Simulation summary

Q: What does DFT-r2SCAN give for a neutral Zr-on-Ag antisite (12-fold site) in ZrAg2In (P4mm, no. 99) (32-atom cell, from the pure elements)?
A: The formation energy is 0.06 eV.